Simulation summary

Q: What does r²SCAN+rVV10 give for MoO2Cl2 adsorbed on a full inhibitor layer of bis(dimethylamino)dimethylsilane (bound by SiMe2(NMe2)2 → SiC4H12N* + C2H6N*; 1.3 per nm²), less one molecule per cell, on pristine W(110) (surface cell area 1.48 nm²)?
A: The d_min(O_molecule–W_surface) is 1.95 Å, the d_min(Mo_molecule–W_surface) is 2.55 Å, the height of the precursor Mo atom above the topmost heavy atom of the undisturbed layer is -1.4 Å and the sum of the Bader net atomic charges over the adsorbed molecule is -1.92 e.